First-principles data

Compound, Space group, Case, Method, Result
Pt0.619Ti0.381Se2, P-3m1, random alloy, r²SCAN+rVV10, mean separation between nearest-neighbor platinum and selenium atoms 2.52 angstrom; mean separation between nearest-neighbor titanium and selenium atoms 2.57 angstrom
Ca0.754Mg0.246O, Fm-3m, random alloy, DFT-r2SCAN, mean separation between nearest-neighbor calcium and oxygen atoms 2.36 angstrom; mean separation between nearest-neighbor magnesium and oxygen atoms 2.26 angstrom
Zr5Si0.75Pt2.25, P63/mcm, random alloy, DFT-r2SCAN, mean separation between nearest-neighbor zirconium and silicon atoms 2.86 angstrom; mean separation between nearest-neighbor zirconium and platinum atoms 2.90 angstrom; average first-neighbour Si–Si interatomic distance 3.33 angstrom; mean separation between nearest-neighbor silicon and platinum atoms 3.39 angstrom; average first-neighbour Pt–Pt interatomic distance 3.15 angstrom
MgAl0.5Rh1.5O4, Fd-3m, random alloy, DFT-r2SCAN, mean separation between nearest-neighbor aluminum and oxygen atoms 1.93 angstrom; mean separation between nearest-neighbor rhodium and oxygen atoms 2.05 angstrom
AlSbP (P content 36.4%), F-43m, random alloy, r²SCAN+rVV10, mean separation between nearest-neighbor aluminum and antimony atoms 2.64 angstrom; mean separation between nearest-neighbor aluminum and phosphorus atoms 2.42 angstrom
V0.75Al0.25B2, P6/mmm, random alloy, DFT-r2SCAN, mean separation between nearest-neighbor vanadium and boron atoms 2.31 angstrom; mean separation between nearest-neighbor aluminum and boron atoms 2.31 angstrom
LaV0.25Rh0.75O3, Pnma, random alloy, r²SCAN+U, mean separation between nearest-neighbor vanadium and oxygen atoms 2.02 angstrom; mean separation between nearest-neighbor rhodium and oxygen atoms 2.06 angstrom
Pd0.492Pt0.508, Fm-3m, random alloy, DFT-r2SCAN, average first-neighbour Pd–Pd interatomic distance 2.77 angstrom; mean separation between nearest-neighbor palladium and platinum atoms 2.78 angstrom; average first-neighbour Pt–Pt interatomic distance 2.77 angstrom
(Ta0.25V0.75)2GaC, P6_3/mmc, random alloy, DFT-r2SCAN, mean separation between nearest-neighbor tantalum and carbon atoms 2.13 angstrom; mean separation between nearest-neighbor vanadium and carbon atoms 2.03 angstrom
Zr(Zn0.75V0.25)2, Fd-3m, random alloy, DFT-r2SCAN, average first-neighbour Zn–Zn interatomic distance 2.61 angstrom; mean separation between nearest-neighbor zinc and vanadium atoms 2.64 angstrom; average first-neighbour V–V interatomic distance 2.49 angstrom
Ti2Ga0.25Sn0.75C, P6_3/mmc, random alloy, DFT-r2SCAN, mean separation between nearest-neighbor titanium and gallium atoms 2.90 angstrom; mean separation between nearest-neighbor titanium and tin atoms 2.93 angstrom; average first-neighbour Ga–Ga interatomic distance 3.07 angstrom; mean separation between nearest-neighbor gallium and tin atoms 3.11 angstrom; average first-neighbour Sn–Sn interatomic distance 3.16 angstrom
AgIn0.9Al0.1Te2, I-42d, random alloy, r²SCAN+rVV10, mean separation between nearest-neighbor indium and tellurium atoms 2.80 angstrom; mean separation between nearest-neighbor aluminum and tellurium atoms 2.64 angstrom